First-principles data

We ran r2SCAN on Hf₃Zr₃NiTe₂ (P6̄2m) and found that its ΔHf is -0.64 eV/atom.

We ran HSE06 on Rb₂RhInH₆ (Fm3̄m) and found that its ΔHf is -0.23 eV/atom.

We ran r2SCAN on NaYbNiH₄ (I4mm) and found that its ΔHf is -0.36 eV/atom.

We ran r²SCAN+rVV10 on GeIBr (Pnma) and found that its ΔHf is -0.42 eV/atom.

We ran r²SCAN+rVV10 on KWO2N (Pma2) and found that its ΔHf is -1.75 eV/atom.

We ran r2SCAN on Ag₃F₂ (Immm) and found that its ΔHf is -0.93 eV/atom.

We ran r2SCAN on PrCu₂Ga (Fm3̄m) and found that its ΔHf is -0.25 eV/atom.

When CsBaF3 (R3c) is calculated with r2SCAN, the ΔHf is -3.59 eV/atom.

When SrBr₂F (I4/mmm) is calculated with r²SCAN+rVV10, the ΔHf is -2.50 eV/atom.

When CsAlO₂ (Fd3̄m) is calculated with r2SCAN, the ΔHf is -2.77 eV/atom.

When KNbMoO6 (Cm) is calculated with r2SCAN, the ΔHf is -2.46 eV/atom.

When V₂Mo₂O₁₁ (C2) is calculated with r²SCAN+rVV10, the ΔHf is -2.26 eV/atom.